Computed values

At the r2SCAN+rVV10 level, Pb3GeS4 (Pmn21) shows a formation energy from the elements of -0.55 eV/atom.

According to DFT (r2SCAN), a (100) slab of CuZnGaSe$_3$ (Cm) (remark: may be polar) has a specific surface energy of 0.53 J/m^2.